Computed values

We ran HSEsol on BeSnSb2 [I-42d, no. 122] and found that its total magnetic moment per atom is 0.00 Bohr magnetons per atom.

We ran r2SCAN meta-GGA on Sc2TiN3 [C2/m, no. 12] and found that its bulk modulus B is 240 GPa.

We ran G0W0 with the Bethe-Salpeter equation (from r2SCAN) on monoclinic aluminium niobate [C2/m, no. 12] (remark: estimated for the indirect exciton, with the direct one at 4.91 eV) and found that its computed G0W0+BSE optical gap is 4.69 eV.

When Ca4MnO5 [I4/m] is calculated with r2SCAN+U, the volumetric mass density is 3.72 g/cm3 and the energy relative to competing phases is 16 meV per atom.

When the (015) surface of Ti2PdCu2 [Immm] is calculated with r2SCAN meta-GGA, the surface energy is 1.84 J/m^2.

We ran r2SCAN+rVV10 on SnSe3 [P21/m] and found that its average volume per atom is 27.5 Å3/atom.

When PbZn2F6 [P-31m, no. 162] is calculated with HSE06 hybrid DFT, the computed E_gap is 5.68 eV.

When the (151) surface of Zr2CuGe4 [Cmcm] is calculated with r2SCAN meta-GGA, the surface energy is 1.52 J/m^2.